Calculated properties

Task: estimate the r2SCAN ΔSCF on r2SCAN+rVV10 geometries result for a surface Zn atom (bonded to 3 O, and to C of the adsorbate; 1.6 Å below the adsorbate-free surface's top heavy atom) beside intact adsorbed GaMe3 on bare a-InGaZnO₄ (coverage 0.86 per nm²) (remark: its lab check passed, but had no case like this; one small patch, and a learned potential made the glass; its calibration, in a metal, may not carry over; at best metastable, as a reacted form is lower).
Answer: BE(Zn 2p3/2) relative to E_vac of the surface prior to adsorption (single-line experimental calibration) 1027.46 eV

Q: What does HSE06 ΔSCF on r2SCAN+rVV10 geometries give for a surface Zn atom (bonded to 3 O, and to Cl of the adsorbate; 1.1 Å below the adsorbate-free surface's top heavy atom; one of 2 alike) beside the adsorbed product of the step O-H* + ZrCl4 → O-ZrCl3* + HCl on hydroxylated wurtzite ZnO(0001) (5.6 bridging OH/nm²) (coverage 0.92 per nm²) (remark: its lab check passed, but had no case like this; the slab has an unscreened polarization field; the slab's own field lowers the top's lines by roughly 0.2 eV against the substrate's; its calibration, in a metal, may not carry over; the product may have lower forms)?
A: The BE(Zn 2p3/2) relative to E_vac of the surface prior to adsorption (single-line experimental calibration) is 1024.59 eV.